r2SCAN+rVV10 gives Bi4GeTe6S in No. 164 a shear modulus of 21 GPa and a Young's modulus of 51 GPa. r²SCAN gives Zr2Au in No. 139 a shear modulus of 47 GPa and a Young's modulus of 126 GPa.